Calculated properties

When an adlayer of dmap on Al-terminated NiAl(100) (1.49 nm² cell, dmap: 1-dimethylamino-2-propoxide) is calculated with RPBE//rev-vdW-DF2 (remark: not checked against measurements; a forced packing, past saturation), the adsorbate formation energy, averaged over the adlayer at 5.4/nm², with respect to CH4(g), H2O(g), NH3(g) and H2(g) is 6.42 eV and the adsorbate formation energy, averaged over the adlayer at 6.0/nm², with respect to CH4(g), H2O(g), NH3(g) and H2(g) is 7.07 eV.

When an adlayer of Me-amd on Al/Cu-terminated θ-CuAl2(101) (1.88 nm² cell, Me-amd: N,N'-dimethylacetamidinate) is calculated with rev-vdW-DF2 (remark: not checked against measurements; the surface itself rearranges; may be far too high, as forms that rebuild the surface were set aside), the ΔEf per adsorbate at θ = 4.8 nm⁻² (ref. CH4(g), NH3(g), H2(g)) is 4.20 eV.

When atomic fluorine on η2-CuAl(001) with Al/Cu termination, b < c < a axis convention (slab area 1.23 × 10⁻¹⁴ cm² per cell) is calculated with r2SCAN+rVV10//rev-vdW-DF2 (remark: not checked against measurements; the surface itself rearranges; at best metastable in rev-vdW-DF2; may be far too high, as forms that rebuild the surface were set aside), the mean formation energy per adsorbate at 10.6 per nm², against F2(g) is -4.53 eV and the mean formation energy per adsorbate at 13.0 per nm², against F2(g) is -4.44 eV.

When an adlayer of Me-amd on Al-terminated Ni2Al3(10-11) (1.93 nm² cell, Me-amd: N,N'-dimethylacetamidinate) is calculated with optB88-vdW//rev-vdW-DF2 (remark: not checked against measurements), the ΔEf per adsorbate at θ = 3.6 nm⁻² (ref. CH4(g), NH3(g), H2(g)) is 2.17 eV.

When a CH3COCHCOCH3 adsorbate layer on the platinum (111) surface (1.29 nm² cell, acac: acetylacetonate) is calculated with r2SCAN+rVV10//rev-vdW-DF2 (remark: not checked against measurements; at best metastable in rev-vdW-DF2), the ΔEf per adsorbate at θ = 6.2 nm⁻² (ref. CH4(g), H2O(g), H2(g)) is 6.48 eV.

We ran r2SCAN+rVV10//rev-vdW-DF2 on adsorbed layer of O atoms on Ir(100) (slab area 1.19 × 10⁻¹⁴ cm² per cell) and found that its mean formation energy per adsorbate at 14.3 per nm², against O2(g) is -1.60 eV and its mean formation energy per adsorbate at 15.9 per nm², against O2(g) is -1.30 eV.

We ran RPBE//rev-vdW-DF2 on an adlayer of ZrCp on Al-terminated D023-ZrAl3(110) (slab area 1.47 × 10⁻¹⁴ cm² per cell) (remark: not checked against measurements) and found that its mean energy of formation per adsorbate from Zr(s), CH4(g) and H2(g) at 0.7 per nm² is 4.44 eV, its mean energy of formation per adsorbate from Zr(s), CH4(g) and H2(g) at 1.4 per nm² is 4.48 eV, its mean energy of formation per adsorbate from Zr(s), CH4(g) and H2(g) at 2.0 per nm² is 4.59 eV, its mean energy of formation per adsorbate from Zr(s), CH4(g) and H2(g) at 2.7 per nm² is 4.76 eV, its mean energy of formation per adsorbate from Zr(s), CH4(g) and H2(g) at 3.4 per nm² is 5.18 eV and its mean energy of formation per adsorbate from Zr(s), CH4(g) and H2(g) at 4.1 per nm² is 5.59 eV.

We ran optB88-vdW//rev-vdW-DF2 on an adlayer of atomic C on Rh(100) (1.16 nm² cell) (remark: the surface itself rearranges; the thin slab's top layer has slid) and found that its E_form per adsorbate (mean, 13.8 nm⁻², reference states CH4(g), H2(g)) is 1.47 eV and its E_form per adsorbate (mean, 17.2 nm⁻², reference states CH4(g), H2(g)) is 1.62 eV.

When an adlayer of EtCp on Al/Ru-terminated RuAl(110) (1.77 nm² cell) is calculated with r2SCAN+rVV10//rev-vdW-DF2 (remark: not checked against measurements; the slab's lower magnetic state isn't used), the E_form per adsorbate (mean, 0.6 nm⁻², reference states CH4(g), H2(g)) is 5.85 eV, the E_form per adsorbate (mean, 1.1 nm⁻², reference states CH4(g), H2(g)) is 5.84 eV, the E_form per adsorbate (mean, 1.7 nm⁻², reference states CH4(g), H2(g)) is 5.85 eV, the E_form per adsorbate (mean, 2.3 nm⁻², reference states CH4(g), H2(g)) is 5.95 eV, the E_form per adsorbate (mean, 2.8 nm⁻², reference states CH4(g), H2(g)) is 6.27 eV and the E_form per adsorbate (mean, 3.9 nm⁻², reference states CH4(g), H2(g)) is 6.66 eV.

When an adlayer of atomic Ni on Ni/Si-terminated NiSi(010) (axes b < a < c) (slab area 1.16 × 10⁻¹⁴ cm² per cell) is calculated with RPBE//rev-vdW-DF2 (remark: not checked against measurements; the surface itself rearranges; at best metastable in rev-vdW-DF2; may be far too high, as forms that rebuild the surface were set aside), the integral formation energy per adsorbate at 23.4 nm⁻², Ni(s) reference is 0.01 eV.

When an adlayer of Cp on Si/Ti-terminated C54-TiSi2(131) (axes a < b < c) (1.84 nm² cell) is calculated with rev-vdW-DF2 (remark: not checked against measurements; a forced packing, past saturation), the E_form per adsorbate (mean, 5.4 nm⁻², reference states CH4(g), H2(g)) is 5.70 eV.